Computed values

- SnAs4S7 in P2_1/m: r2SCAN with spin–orbit coupling bandgap (r2SCAN, SOC included) 0.16 eV
- Li6Hf2ZrN6 in P-31m: r2SCAN shifted to the HSE06 gap n(0) 2.50, optical dielectric constant 6.23, optical constant n at 589 nm 2.63, birefringence Δn at long wavelengths 0.262, birefringence at a wavelength of 589 nm 0.323, Abbe's number 14
- NbTe3O9 in Cc: r²SCAN electron effective mass at 15° from the normal to the ab plane 1.1 m₀, electron mass parallel to the b-axis 2.4 m₀, electron mass 15° off the a-axis 2.8 m₀
- K3Ag2CdCl9 in P-3m1: r2SCAN+rVV10 shortest Ag–Cl bond length 2.51 Å, shortest Cd–Cl bond length 2.56 Å, shortest K–Cl bond length 3.57 Å
- Te5Br2 in C2/c: r2SCAN+rVV10 average QTAIM charge of Te 0.20 e, average QTAIM charge of Br -0.49 e
- Ti5NiSb2 in I4/mcm: r²SCAN E_f -0.51 eV/atom
- TiMn2Pt9 in P4/mmm: r²SCAN spontaneous magnetization 0.61 T, degree of spin polarisation at the Fermi energy 26 %
- V4Fe5Al in P4/mmm: r²SCAN shear modulus 104 GPa, elastic modulus 237 GPa, lateral contraction ratio ν 0.15, theoretical density 6.89 g/cm^3, bulk modulus of elasticity 110 GPa, universal anisotropy index A^U 0.08